Relaxed structures from a DFT study of Ir on Ge's site in GeO2 (P42/mnm)

They can include metastable forms, forms that only their symmetry keeps from distorting, and reference structures, such as a clean host or a free molecule. Many lattices were held, and may come from another functional. Learned potentials proposed many of the starting structures, and made any amorphous part.

A supercell with the defect (47 Ge, 1 Ir and 96 O atoms, charge +1, net moment 2 μB), relaxed in HSE06:
144
Lattice="0 8.8233 8.6103 8.8233 0 -8.6103 0 8.8233 -8.6103" pbc="T T T"
O 7.469 7.469 -14.341
O 7.97 5.267 -12.913
Ge 6.618 6.618 -12.901
O 5.267 7.97 -12.913
O 7.966 9.68 -12.883
O 7.47 7.47 -11.469
Ge 4.411 8.824 -11.482
O 5.758 10.179 -11.475
O 7.467 11.889 -11.475
O 7.969 5.256 -10.043
Ge 6.616 6.616 -10.041
O 5.255 7.969 -10.043
O 3.544 9.679 -10.045
O 7.967 9.68 -10.035
Ge 6.615 11.032 -10.043
O 5.262 12.384 -10.043
O 7.968 14.102 -10.045
O 7.482 3.038 -8.61
Ge 4.412 4.411 -8.61
O 5.76 5.76 -8.61
O 3.038 7.482 -8.611
O 7.468 7.468 -8.61
Ge 4.412 8.827 -8.61
O 5.757 10.18 -8.611
O 7.466 11.89 -8.61
Ge 8.819 13.234 -8.61
Ge 6.593 2.23 -7.169
O 5.262 3.561 -7.176
O 3.561 5.262 -7.176
O 7.969 5.255 -7.178
Ge 2.232 6.591 -7.169
Ge 6.616 6.616 -7.18
O 5.255 7.969 -7.178
O 3.544 9.679 -7.176
O 7.967 9.679 -7.185
Ge 6.615 11.032 -7.178
O 5.262 12.384 -7.178
O 7.968 14.102 -7.176
O 7.966 0.857 -7.11
O 0.857 7.966 -7.111
Ge 2.228 11.053 -7.148
Ge 6.594 15.418 -7.148
O 7.47 7.47 -5.752
O 5.765 1.353 -5.737
O 3.062 3.062 -5.745
O 7.47 3.058 -5.737
Ge 4.412 4.412 -5.733
O 1.353 5.765 -5.737
O 5.761 5.761 -5.746
O 3.058 7.47 -5.737
Ge 0 8.824 -5.666
Ge 4.41 8.824 -5.739
O 1.354 10.178 -5.731
O 5.758 10.179 -5.745
O 3.065 11.888 -5.726
O 7.467 11.889 -5.745
Ge 4.412 13.235 -5.739
Ge 8.822 13.236 -5.739
O 5.758 14.581 -5.726
Ge 6.612 2.211 -4.298
O 5.265 3.558 -4.305
O 3.558 5.265 -4.306
O 7.97 5.267 -4.308
Ge 2.211 6.612 -4.298
Ge 6.618 6.619 -4.319
O 0.857 7.967 -4.274
O 5.267 7.97 -4.308
O 3.556 9.677 -4.303
O 7.966 9.68 -4.337
Ge 2.205 11.028 -4.291
Ge 6.612 11.034 -4.312
O 0.854 12.38 -4.303
O 5.265 12.381 -4.305
O 3.558 14.088 -4.305
Ge 2.211 15.435 -4.313
O 3.065 3.065 -2.884
Ge 0.001 4.411 -2.872
Ge 4.412 4.412 -2.871
O 1.356 5.758 -2.865
O 5.758 5.758 -2.884
O 3.065 7.467 -2.865
O 7.469 7.469 -2.88
Ge 4.413 8.823 -2.872
O 1.353 10.177 -2.859
O 5.765 10.177 -2.874
O 3.062 11.885 -2.864
O 7.47 11.882 -2.874
Ge 0 13.236 -2.871
Ge 4.412 13.235 -2.877
O 1.353 14.588 -2.873
O 5.761 14.585 -2.864
O 3.058 16.293 -2.874
Ge 0 8.823 -2.841
Ge 2.229 2.229 -1.462
Ge 6.594 6.594 -1.462
O 7.966 9.68 -1.5
O 0.857 16.79 -1.5
O 0.855 3.545 -1.435
O 3.561 5.263 -1.433
Ge 2.208 6.615 -1.433
O 0.856 7.967 -1.425
O 5.279 7.968 -1.435
O 3.567 9.678 -1.433
Ge 2.207 11.031 -1.431
Ge 6.593 11.054 -1.442
O 0.854 12.391 -1.433
O 5.262 12.384 -1.434
O 3.562 14.085 -1.434
Ge 2.232 15.415 -1.441
Ir 0 0 0
O 1.356 1.356 0
O 3.053 3.053 0
Ge 0.004 4.412 0
Ge 4.412 4.412 0
O 1.357 5.757 0
O 5.771 5.771 0
O 3.066 7.467 0
O 7.467 7.467 0
Ge 0 8.823 0
Ge 4.411 8.819 0
O 1.355 10.179 0
O 5.785 10.164 0
O 3.064 11.887 0
O 1.341 14.608 0
O 0.855 3.544 1.435
O 3.561 5.263 1.433
Ge 2.208 6.615 1.433
O 0.856 7.967 1.425
O 5.279 7.968 1.435
O 3.568 9.677 1.433
Ge 2.207 11.031 1.431
O 0.854 12.391 1.433
Ge 0 8.823 2.842
Ge 0 4.41 2.872
O 1.356 5.758 2.865
O 3.065 7.467 2.865
Ge 4.413 8.823 2.872
O 1.353 10.177 2.859
O 0.857 7.966 4.273
O 3.556 9.677 4.303
Ge 2.205 11.028 4.291
O 0.853 12.38 4.302
Ge 0 8.824 5.667
O 1.354 10.178 5.731
